First-principles data

We ran hybrid DFT (HSE06) on LiNa3Cs2As2 (Pm, monoclinic) and found that its computed max. energy gap near E_F is 0.852 eV and its computed E_LUMO − E_HOMO is 0.852 eV.